Tetrakis(dimethylamido)hafnium adsorbed on a full inhibitor layer of bis(dimethylamino)dimethylsilane (bound by SiMe2(NMe2)2 + H* → SiC4H12N* + C2H7N; 1.8 per nm²), less one molecule per cell, on amorphous Al2O3 with 7.2 OH per nm² (1.11 nm² cell) was studied in transition-state theory on ωB97M-V//r2SCAN+rVV10 (remark: not checked against measurements; crowded by its periodic images; one patch of a glass that a learned potential made; the slab has a lower form; with estimated vibrations), where its Arrhenius activation energy of molecular desorption at 250 °C equals 1.48 eV, its log10[k$_{des}$,mol (s⁻¹)] at 150 °C equals 4.6, its log10[k$_{des}$,mol (s⁻¹)] at 250 °C equals 8.0 and its log10[k$_{des}$,mol (s⁻¹)] at 350 °C equals 10.3.

Ti at the coincidence interface of Cu(111) with O-terminated α-Al2O3(0001) (one solute atom per 0.72 nm², matched at 13:4 surface cells, rotated by 13.9°, Al2O3 strained by -4.2% and -4.2%) was studied in DFT-r2SCAN (remark: not checked against measurements; an idealized interface, with no sites tried inside the Al2O3; a lower, rearranged form isn't counted; the host has moments that may be an artifact), where its solute binding energy at the most stable site relative to a substitutional site in bulk Cu, negative if bound equals -5.68 eV.

a shorted capacitor of wurtzite Al0.67Sc0.33N (0001) between Mo(110) electrodes (8 cation planes thick, ordered alloy with zigzag chains of the rarer cation, bcc Mo strained to fit the film, abrupt single-domain model, with 1 N added for each outermost cation at its top interface, polarized toward the top interface) was studied in PBEsol on r2SCAN+rVV10 geometries (remark: not checked against measurements), where its electric field across the film thickness (negative when opposing the polarisation) equals 5.0 MV/cm.

An In atom (bonded to 3 C, and to 3 Ir of the surface) of intact adsorbed InMe3 on O-covered Ir(111) (0.25 ML, fcc sites, 2×2) (coverage 0.98 per nm²) was studied in r2SCAN ΔSCF on r2SCAN+rVV10 geometries (remark: not checked against measurements; at best metastable, as a reacted form is lower), where its core-level In 3d5/2 binding-energy shift (relative to In bonded to 3 C in gaseous InMe3, after adding the adsorbate-free surface's work function) equals -2.25 eV, its initial-state part of the In 3d5/2 shift (relative to In bonded to 3 C in gaseous InMe3, after adding the adsorbate-free surface's work function) equals 0.37 eV and its final-state (screening) part of the In 3d5/2 shift (relative to In bonded to 3 C in gaseous InMe3, after adding the adsorbate-free surface's work function) equals -2.62 eV.

The reaction H* + H* → H2(g) (recombinative desorption) at neighbouring atoms of two dimers in one row (Si-H and Si-H) on H-terminated Si$_{0.5}$Ge$_{0.5}$(001)-(2×1) at the in-plane lattice parameter of Si (−2.0% strain) (2.36 nm² cell) was studied in HSE06-D3(BJ)//r2SCAN+rVV10 (remark: not checked against measurements; one random arrangement of the alloy), where its reaction energy with products at infinite separation equals 2.39 eV, its energy of reaction to the adsorbed products (desorption not included) equals 2.32 eV and its energy cost of desorbing the gaseous product from the surface equals 0.07 eV.

Within DFT-r2SCAN, an O atom (bonded to 4 In; 3.53 Å from the defect) at interstitial H (charge -1; as a hydroxyl; nearest metals In at 2.9 Å, In at 2.9 Å, In at 2.9 Å, In at 3.0 Å and In at 3.0 Å) in amorphous In$_2$O$_3$ (remark: not checked against measurements; a learned potential made the glass; it may ionize in a larger cell; metals trap two of the electrons, and in HSE06 such forms are almost never as stable as charge +1; includes a lasting rearrangement of the glass; without the cell's charged background, about 0.2 eV higher per unit of positive charge; with the core hole its sign may differ) is found to have an initial-state chemical shift of the O 1s binding energy from its mean in the defect-free film of -0.17 eV and an initial-state O 1s core-level binding energy shift relative to the same atom in the defect-free structure of 0.01 eV.

Within scalar-relativistic MP2, an isolated neutral S–Lu atom pair (lowest electronic state found, relative to the separate atoms) (remark: not checked against measurements) is found to have a V(r = 0.45 Å) of 2202.5 eV, a V(r = 0.5 Å) of 1580.4 eV, a V(r = 0.6 Å) of 856.4 eV, a V(r = 0.7 Å) of 500.3 eV, a V(r = 0.8 Å) of 308.3 eV and a V(r = 0.9 Å) of 192.4 eV.

Within transition-state theory on rev-vdW-DF2//r2SCAN+rVV10, the reaction O-[C3H9Si]* + Hf(OiPr)4 → O-Hf(OiPr)3* + [C3H9Si]OiPr (Hf(OiPr)4 = tetraisopropoxohafnium) at a full inhibitor layer of (dimethylamino)trimethylsilane (bound by SiMe3(NMe2) + H* → SiC3H9* + C2H7N; 2.8 per nm²), less one molecule per cell, on amorphous SiO$_2$ surface bearing 4.1 OH groups per nm² (1.45 nm² cell, gas at 10 Pa) (remark: not checked against measurements; crowded by its periodic images; from a constrained structure, not a true saddle; one patch of a glass that a learned potential made; the slab has a lower form; the top may be a constrained point on the way into the layer; with estimated vibrations) is found to have a log10 of the rate constant from the adsorbed state in s⁻¹ at 250 °C of 4.3.